Simulation summary

Compound, Symmetry, Case, Method, Result
NaTl2CrCl6, P-3m1, "(11-20) surface, 10.3 Å film", HSE06, maximum local spin moment 2.883 μB
Mg2NF, I41/amd, "(001) surface, 10.0 Å film", PET-OMAD-S (machine-learned potential), γ_surf 0.90 J m-2
Hf4AlP, P4/mcc, "(101) surface, 6.1 Å film", PBEsol, work function Φ 3.66 eV
Ni₃Rh₄Pt, "Pmm2, orthorhombic", -, r2SCAN, density of electronic states g(E) within roughly 0.4 eV on either side of the Fermi level 1.190 states/eV per atom; degree of spin polarisation around EF -22.51 %; maximum local spin moment 0.973 μB